Calculated properties

| crystal | space group | system | functional | remark | result | experiment |
|---|---|---|---|---|---|---|
| Na4Fe2O5 (10-2) surface | P21/c | top layer O, then Na, from the bulk band edges | r2SCAN+U | - | valence band maximum below the vacuum level 4.94 eV | - |
| BaMnP2O7 (01-1) surface | P-1 | top layer O, then O and Ba, from the bulk band edges | DFT-HSE06 | - | electron affinity 0.47 eV | - |
| YBiO3 (100) surface | Pnma | top layer 2 O, then O | DFT-r2SCAN | - | change in distance of the outermost O atoms from the slab midplane on relaxation -0.23 Å | - |
| NbGa2Al | I-4m2 | (101) surface, ending in half a plane of Ga over Al | DFT-r2SCAN | - | E_vac − E_F 4.46 eV | - |
| anatase TiO2 | I41/amd | interstitial P | DD-RSH-CAM | - | emission linewidth at 300 K for hole capture by the +4 charge state 0.79 eV | - |
| monoclinic hafnium(IV) oxide (10-1) surface | P21/c | top layer O, then Hf, from the bulk band edges | DFT-r2SCAN | - | electron affinity 2.26 eV | HfO2 (phase not stated): electron affinity = 2.7 eV |
| stannite-type copper cadmium tin sulphide | - | missing Sn atom (v_Sn), growth conditions giving the lowest defect formation energy | r2SCAN with HSE06 band edges | - | formation energy E_f of the defect with charge +2 for a Fermi level at the top of the valence band 2.75 eV; formation energy E_f of the defect with charge +1 for a Fermi level at the top of the valence band 3.01 eV; formation energy E_f of the defect with charge -2 for a Fermi level at the top of the valence band 4.82 eV; formation energy E_f of the defect with charge -3 for a Fermi level at the top of the valence band 6.37 eV | - |
| cubic yttrium sesquioxide | Ia-3 | H–Zr complex (H_i–Zr_Y) | DFT-HSE06 | shallow levels aren't counted | highest charge state in which the defect is stable 2 e; most negative thermodynamically stable charge state -2 e | - |